Computed values

When Mn6Sn2CN (space group C2/m, #12) is calculated with SevenNet-l3i5 (machine-learned potential), the formation energy is -0.1 eV/atom.
When a (10-11)-oriented Pt4Ag surface (space group R-3m, #166) (9.5 Å thick) is calculated with vdW-DF-C09, the work function is 5.5 eV.
When Zr substituting for Nb in NbI5 (space group P21/c) (25% Zr) is calculated with r2SCAN+D3(BJ), the lattice constant a is 10.73 Å, the lattice constant b is 6.427 Å, the lattice constant c is 14.21 Å, the mean distance from the doped site to its 6 nearest neighbours is 2.861 Å and the change in volume per atom is -0.256 %.
We ran DFT (PBEsol) on TaCrN (space group P31m, #157) and found that its density of states within about 0.2 eV of the Fermi level is 0.666 states/eV per atom, its shear modulus (Hill average) is 141.8 GPa, its Young's modulus (Hill average) is 367.1 GPa, its elastic constant C11 is 476.4 GPa, its elastic constant C12 is 199.2 GPa and its elastic constant C13 is 223.9 GPa.
When the (001) surface of MgBi2O6 (space group P42/mnm) (4.9 Å film) is calculated with DFT (LDA), the electron affinity is 6.3 eV.
We ran PBEsol+DMFT on NbFeNiGa (space group I-4m2) and found that its largest lasting moment of a d shell in the paramagnet is 0.352 μB and its largest instantaneous moment of a d shell is 1.785 μB.
When the (10-10) surface of Mg3RhPt2In3 (space group P-62m) (20.0 Å film) is calculated with DFT (PBEsol), the mean distance to the nearest neighbour is 2.729 Å, the distance between the film's outermost nuclei is 18.21 Å and the shortest distance between two atoms is 2.669 Å.
We ran DFT (PBEsol) on YSc4Pd5 (space group P4/mmm, #123) and found that its volume is 18 Å³/atom.
When a (10-10)-oriented LiLaAg2P2 surface (space group P-3m1, #164) (14.8 Å thick) is calculated with DFT (PBEsol), the ionization potential is 4.6 eV.
When Ca2Fe2Ge2N (space group C2/m, #12) is calculated with WC (remark: doubtful: it includes the strain energy of another functional's geometry), the formation energy is -0.7 eV/atom.
When the point defect Ge_B in Li2B2S5 (space group Cmcm, #63) (1 out of 8) is calculated with PET-OMat-S (machine-learned potential), the substitution energy is 1.4 eV.
When Ca4Al3GaAs4O4 (space group Cm, #8) is calculated with hybrid DFT (HSE06), the theoretical band gap is 2.5 eV.